Calculated properties

| Crystal | Space group | Theory | Mass density [g cm⁻³] | Signed distance to the hull of all other phases (positive above) [meV atom⁻¹] |
|---|---|---|---|---|
| Ga2Se5 | C2/m | rev-vdW-DF2 | 5.08 | 20 |